Compound, Symmetry, Case, Method, Result
orthorhombic ScAgZn6, "Cmmm, #65", Cmmm configuration, PET-OMat-S (machine-learned potential), mean atomic volume 16.4 Å^3/atom
tetragonal VW7, "P4/mmm, #123", -, PET-OMat-S (machine-learned potential), E_form -0.05 eV/atom
orthorhombic Ta2SnSe4, "Imm2, #44", +2.4% (100) biaxial strain, SOGGA, calculated Eg 0.00 eV
C6H10N2O4, Ibam, at 6 GPa, HSE06+D3, calculated Eg (direct) 2.361 eV